DFT results

GaSBr (Pca2$_1$, no. 29) by HSE06 -> theoretical electronic band gap of a single layer 4.33 eV
CuSe$_2$Br (P2$_1$/c, no. 14) by r2SCAN+rVV10 -> theoretical electronic band gap of a single layer 0.97 eV, theoretical minimum vertical band gap of the free-standing layer 1.21 eV
Bi$_2$RhSe$_4$Br (C2/m, no. 12) by HSE06 -> theoretical electronic band gap of a single layer 1.84 eV
CuNb$_4$Se$_8$ (C2/m, no. 12) by r2SCAN+rVV10 -> theoretical electronic band gap of a single layer 0.00 eV
MgMoTeO6 (P21212) by HSE06 -> theoretical electronic band gap of a single layer 4.32 eV
CaLaRh (P3m1, no. 156) by r2SCAN+rVV10 -> theoretical electronic band gap of a single layer 0.00 eV
lanthanum diiodide (I4/mmm, no. 139) by r2SCAN+rVV10 -> theoretical electronic band gap of a single layer 0.00 eV
AuAsTe2 (P2) by r2SCAN+rVV10 -> theoretical electronic band gap of a single layer 1.09 eV, theoretical minimum vertical band gap of the free-standing layer 1.16 eV, theoretical SOC-included band gap E$_g$ of the monolayer 1.02 eV
Ca(NH$_3$)(H$_5$BN)$_2$ (P2$_1$/c, no. 14) by HSE06 -> theoretical electronic band gap of a single layer 5.28 eV
TaNbS$_4$ (Pm, no. 6) by r2SCAN+rVV10 -> theoretical electronic band gap of a single layer 0.29 eV, theoretical minimum vertical band gap of the free-standing layer 0.37 eV, theoretical SOC-included band gap E$_g$ of the monolayer 0.23 eV
MnSnF$_4$ (C2, no. 5) by r2SCAN+U+rVV10 -> theoretical electronic band gap of a single layer 4.26 eV, theoretical smallest vertical gap between same-spin bands of the free-standing layer 4.27 eV, theoretical SOC-included band gap E$_g$ of the monolayer 4.24 eV
chromium phosphorus tetrasulfide (C2/m, no. 12) by r2SCAN+rVV10 -> theoretical electronic band gap of a single layer 1.40 eV, theoretical smallest vertical gap between same-spin bands of the free-standing layer 1.78 eV